- am-InGaZnO$_4$, Zn atom (bonded to 4 O; 3.05 Å from the defect) at an O vacancy holding one H (charge +1; as H on metal; the missing O was bonded to 3 In and 1 Zn; nearest metals In at 2.1 Å, In at 2.3 Å, In at 2.4 Å, Zn at 2.4 Å and Zn at 3.0 Å): r2SCAN (remark: such values missed their lab check; a learned potential made the glass) zinc-67 quadrupolar coupling C_Q -15.0 MHz, η (EFG) 0.68
- InAs:Ge (F-43m, [Ge] = 1.1×10²¹ cm⁻³, 6.25% of the As sublattice), ordered neutral dopants, r2SCAN+rVV10 lattice parameters of the pristine host, spin-orbit coupling neglected: TASK on r2SCAN geometries (remark: not checked against measurements) number of mobile holes per impurity atom 1
- hydroxylated α-Al$_2$O$_3$(0001) surface with 15.3 bridging OH groups per nm², Mo atom (in Cl4Mo; bonded to 4 Cl, and to O of the surface) of the adsorbed product of the step O-H* + MoCl5 → O-MoCl4* + HCl, adsorption density 0.73 nm⁻²: r2SCAN ΔSCF on r2SCAN+rVV10 geometries (remark: its lab check passed, but had no case like this; its calibration, in a metal, may not carry over; the product may have lower forms; less sure, as electrons probably drifted into a level that the hole pulls down; about the mean of a spin-split line; functionals disagree widely; less sure for a transition metal in a compound) Mo 3d5/2 BE (vs. E$_{vac}$ of the adsorbate-free surface, one-point calibration to experiment) 235.99 eV
- SrTiO$_3$–CaZrO$_3$ perovskite superlattice with (001) orientation, 1 and 1 cation planes in turn, stress-free, space group Pc, pseudocubic axes a ≤ b, single domain at 0 K and fixed strain: LDA (remark: the same calculation in r2SCAN+rVV10 missed its lab check; the cell is polar, so this may be a frozen ferroelectric's response; omits the quantum motion that keeps real SrTiO3 non-polar) ε$_r$ (E ⊥ layers, between ±1 MV/cm) 80.1, polarization induced by 1 MV/cm (normal to the layers, in the stiffer sense) 5.91 μC/cm², energy density stored at 1 MV/cm (normal to the layers, in the stiffer sense) 2.84 J/cm³, polarization induced by 1 MV/cm (normal to the layers, in the softer sense) 8.11 μC/cm², energy density stored at 1 MV/cm (normal to the layers, in the softer sense) 4.35 J/cm³